According to r2SCAN+rVV10, the reaction N-H* + AlMe2(OiPr) → N-AlMe(OiPr)* + CH4 (first ligand exchange) on TiN(111) capped by a complete NH layer occupying the next N layer's sites (cell cross-section 0.93 nm² parallel to the surface) has a Bader charge of the reacting N atom at the transition state of -1.80 e, a Bader charge of the reacting H atom at the transition state of 0.34 e, a Bader charge of the reacting Al atom at the transition state of 2.48 e and a Bader charge of the reacting C atom at the transition state of -0.53 e.
According to r2SCAN+rVV10, the reaction N2H4 → NHNH2* + H* (dissociative adsorption) on uncovered Cu(110) surface (cell cross-section 1.08 nm² parallel to the surface) has a Bader charge of the reacting N atom at the transition state of -0.71 e and a Bader charge of the reacting H atom at the transition state of -0.04 e.